With DFT (r2SCAN), we obtain for Hf2TiAg [P4/mmm] a hyperbolic bandwidth of 0.00 eV and an average interband contribution to Im(ε) in the 800–2500 nm range of 38.

With DFT (r2SCAN), we obtain for ScZr₂InC [#123] a plasma energy ħω_p of 3.58 eV, a v_F,rms of 4.49 ×10⁵ m/s, a product of resistivity and mean free path of 17.3 ×10⁻¹⁶ Ω m², an ω_p,min of 3.48 eV, a maximum Drude plasma frequency of 3.77 eV and a ρ × λ (best axis) of 15.4 ×10⁻¹⁶ Ω m².

With DFT (r2SCAN), we obtain for Sc₃Ir₂CuAl₃ [#189] a mean Bader charge on scandium atoms of 1.59 e, a mean Bader charge on iridium atoms of -2.99 e, a mean Bader charge on copper atoms of -2.74 e and a mean Bader charge on aluminum atoms of 1.31 e.

With DFT (r2SCAN), we obtain for TaSi [#71] a volume-normalised absorption cross-section of a small spherical particle in water over 400–700 nm of 12 μm²/μm³ and a volume-normalised absorption cross-section of a small spherical particle in water over 700–1350 nm of 4.1 μm²/μm³.

With DFT (r2SCAN), we obtain for V₅Ru₆As [#71] a V_zz(As) of -2.85 ×10²¹ V/m², a quadrupole asymmetry parameter for arsenic of 0.70, an As quadrupolar coupling constant C_Q (absolute value) of 21.4 MHz and a highest ν_NQR(As) of 11.6 MHz.

Calculations on CoSi64 [R-3m] with DFT (r2SCAN) yield a stiffness coefficient c11 of 197 GPa, a stiffness coefficient c12 of 54.6 GPa, a stiffness coefficient c13 of 42.8 GPa, a stiffness coefficient c33 of 202 GPa, a stiffness coefficient c44 of 58.7 GPa and a stiffness coefficient c14 of -12.4 GPa.

Calculations on Sr2AgPuO6 [C2/m] with DFT (r2SCAN) yield a m_h* (∥ b) of 2.6 m_e and a m_h at 2° to [001] of 5.5 m_e.

Calculations on Rh₃ZnIn₃ [#166] with DFT (r2SCAN) yield a number of electrons in occupied 5p states per In atom of 2.1 and a normalized first moment of the occupied In 5p projected density of states about E_F of -3.86 eV.

Calculations on ZnNi4O5 [Immm] with hybrid DFT (HSE06) yield a computed energy gap of 3.85 eV.

Calculations on Sr₂ZnBiSb [#36] with r²SCAN+rVV10 yield a computed dE_g^dir/d ln V of -2.31 eV and a B of 35.0 GPa.

Calculations on ScPtAu2 [P4mm] with DFT (r2SCAN) yield a volume-normalised absorption cross-section of a small spherical particle in water over 400–700 nm of 10 μm²/μm³ and a volume-normalised absorption cross-section of a small spherical particle in water over 700–1350 nm of 6.7 μm²/μm³.

With r²SCAN+U, we obtain for Co₂V₂O₇ (cobalt pyrovanadate) [#12] a magnetic moment of 0.00 Bohr magnetons per atom.

Calculations on Ag2ZrTe3 [C2/m] with r²SCAN+rVV10 yield a number of electrons in occupied 4d states per Ag atom of 9.8, an Ag 4d-band center vs. VBM (occupied states) of -4.58 eV, a number of electrons in occupied 4d states per Zr atom of 2.9, a Zr 4d-band center vs. VBM (occupied states) of -2.60 eV, a number of electrons in occupied 5s states per Te atom of 1.8 and a Te 5s-band center vs. VBM (occupied states) of -11.26 eV.

With DFT (r2SCAN), we obtain for Cu₆TiNbS₈ [#115] a number of electrons in occupied 3d states per Cu atom of 9.6, a normalized first moment of the occupied Cu 3d projected density of states about E_F of -2.03 eV, a number of electrons in occupied 3d states per Ti atom of 3.0, a normalized first moment of the occupied Ti 3d projected density of states about E_F of -2.42 eV, a number of electrons in occupied 4d states per Nb atom of 4.2 and a number of electrons in occupied 3p states per S atom of 4.7.

Calculations on VPd₉In₂ [#123] with DFT (r2SCAN) yield a ΔE_f of -0.43 eV atom⁻¹.

Calculations on Ca₃Rh₄Ge₄ [#71] with DFT (r2SCAN) yield a volume-normalised absorption cross-section of a small spherical particle in water over 400–700 nm of 21 μm²/μm³ and a volume-normalised absorption cross-section of a small spherical particle in water over 700–1350 nm of 5.5 μm²/μm³.